DFT results

amorphous SiO2 with 4.1 OH/nm², isopropoxodimethylaluminium adsorbed on a full inhibitor layer of bis(dimethylamino)dimethylsilane (bound by SiMe2(NMe2)2 + H* → SiC4H12N* + C2H7N; 2.1 per nm²), 1.45 nm² supercell / optB88-vdW//r2SCAN+rVV10 (remark: not checked against measurements; one patch of a glass that a learned potential made; the slab has a lower form) / molecular adsorption energy (negative if bound) -1.46 eV